Calculated properties

PBEsol run on ZnMgO2 (No. 156), -2% isotropic strain within the (0001) plane finished: effective mass of electrons = 0.27 m_0
HSE06 run on Al4TeSeS2 (No. 156), +1.5% biaxial strain parallel to (0001), zero out-of-plane strain (remark: doubtful: it includes the strain energy of another functional's geometry) finished: strain energy = -5.525 meV per atom
MACE-MPA-0 (machine-learned potential) run on HfZrSi2O8 (C2/m) finished: atomic volume = 10.4 Å3/atom
HSE06 run on PbBi2Te4, sheet finished: conduction band minimum below the vacuum level = 4.35 eV
PBE run on Al3InP2As2 (No. 6), +1.6% isotropic strain within the (001) plane finished: atomic volume = 24.0 Å3/atom
r2SCAN run on NiFeP2Br2 (No. 6), -3.6% isotropic strain within the (001) plane (remark: doubtful: it relaxed to a cell whose proportions differ from the given one's by over 8%) finished: DOS near E_F (about ±0.2 eV) = 0.532 states/eV per atom, strain energy = 14.83 meV per atom, mean in-plane normal stress in the tension-positive convention = -3.896 GPa
PBEsol run on Ta2CSi (No. 166) finished: atomic volume = 13.8 Å3/atom
rev-vdW-DF2 run on Co2PF (R3m) finished: D_calc = 5.824 g/cm3, average nearest-neighbor distance ⟨d_NN⟩ = 2.069 angstrom, a = 2.824 angstrom, unit-cell parameter c = 20.79 angstrom, average distance from the P site to its 4 nearest neighbors = 2.131 angstrom
PBEsol run on zirconium mononitride (No. 194), -0.8% isotropic strain within the (0001) plane finished: relative change in the (0001) interplanar spacing = 0.401 %
LDA run on alpha-MnTe (P63/mmc) (remark: not the ground state; doubtful: it includes the strain energy of another functional's geometry) finished: enthalpy of formation = 0.26 eV atom⁻¹; vs experiment: formation enthalpy -111.3 kJ/mol (NiAs type)
PBEsol run on In (R-3m) (remark: doubtful: the k-mesh, or the interpolation on it, may be too coarse) finished: DOS near E_F (about ±0.2 eV) = 0.494 states/eV per atom, mean Fermi speed = 11.51 10⁵ m/s
rev-vdW-DF2 run on SnZnSe2 (R-3m) finished: enthalpy of formation = -0.44 eV atom⁻¹
r2SCAN+D3(BJ) run on BiSbSeTe2, nanosheet, biaxial strain ε_∥ = -1.5% (remark: doubtful) finished: conduction band minimum below the vacuum level = 4.15 eV
r2SCAN+rVV10 run on TaY3O7 (No. 20) (remark: doubtful: it includes the strain energy of another functional's geometry) finished: enthalpy of formation = -3.82 eV atom⁻¹
PBEsol run on Nb2S5 (Pmmn) (remark: without LO-TO splitting) finished: highest Γ-point phonon frequency = 542 1/cm
PET-OMAD-S (machine-learned potential) run on Mg14SiBi (No. 38), -1.5% isotropic strain within the (001) plane finished: atomic volume = 21.9 Å3/atom